Simulation summary

Task: estimate the optB88-vdW result for a Si-for-B substitution (Si_B) in NaBC (space group P6_3/mmc, no. 194) (1 of 18 replaced).
Answer: computed largest gap near E_F 0.671 eV and computed occupied-unoccupied gap 0.000 eV

Q: What does DFT (PBEsol) give for V2ZnHg3Ga2 (space group Fmmm, no. 69)?
A: The longitudinal wave speed c_L in a polycrystal is 4.062 km/s, the polycrystalline transverse sound velocity is 2.099 km/s and the Debye temperature from elastic constants is 275.5 K.

Q: What does r2SCAN meta-GGA give for La2FeAlO6 (space group R-3, no. 148) (remark: not the ground state)?
A: The lattice parameter a is 5.489 Å and the c is 13.28 Å.

Q: What does PET-MAD-S 1.6 (machine-learned potential) give for the (110) Sr2Ca surface (space group I4/mmm, no. 139) (slab thickness = 11.6 Å)?
A: The specific surface energy is 0.4 J m⁻².

Q: What does r2SCAN meta-GGA give for the (110) MgY3Pd2CuAl2 surface (space group Amm2, no. 38) (slab thickness = 3.8 Å)?
A: The average DOS within approximately ±0.2 eV of the Fermi level is 0.682 states/eV per atom.

Q: What does HISS give for the (010) Cd2OS surface (space group Cm, no. 8) (slab thickness = 3.9 Å)?
A: The computed minimum direct band gap is 3.528 eV.

Task: estimate the PET-OMat-S (machine-learned potential) result for Ta3Ir (space group Pm-3n, no. 223).
Answer: E_form -0.5 eV atom⁻¹

Task: estimate the DFT-LDA result for a Ca-for-Zn substitution (Ca_Zn) in InGaZnO4 (space group R3m, no. 160) (1 of 4 replaced) (remark: doubtful: it includes the strain energy of another functional's geometry).
Answer: ΔE_sub -2.8 eV

Task: estimate the DD-r2SCANH result for Bi2SSe2 (space group Cm, no. 8).
Answer: computed bandgap 1.2 eV

Q: What does WC give for Ti substituting for Sc in Sc4MoAl3 (space group I4/mmm) (25% Ti)?
A: The average DOS within approximately ±0.4 eV of the Fermi level is 0.520 states/eV per atom.

Task: estimate the r2SCAN+SOC result for a neutral Ir-on-Zn antisite in ZnIr2Sn2 (space group P-3m1) (30-atom cell).
Answer: average DOS within approximately ±0.4 eV of the Fermi level 0.428 states/eV per atom

Q: What does r2SCAN+SOC give for a Mo-for-Ir substitution (Mo_Ir) in L10 VIr (1 of 16 replaced)?
A: The average DOS within approximately ±0.4 eV of the Fermi level is 0.927 states/eV per atom.

Q: What does vdW-DF3-opt2 give for Chevrel-phase YMo6Se8?
A: The average DOS within approximately ±0.4 eV of the Fermi level is 0.329 states/eV per atom.

Q: What does HSE06 hybrid DFT give for the (110) La2H5 surface (space group I4_1/amd, no. 141) (slab thickness = 3.9 Å)?
A: The computed bandgap is 0.0 eV.

Task: estimate the r2SCAN meta-GGA result for the (010) surface of Y4ZnGa3 (space group Imm2) (8.6 Å film).
Answer: specific surface energy 1.3 J m⁻²

Q: What does SevenNet-0 (machine-learned potential) give for Pd2AgZn6 (space group P-62m, no. 189)?
A: The frequency of the lowest Γ-point optical mode (negative values denote imaginary frequencies) is 19.78 1/cm.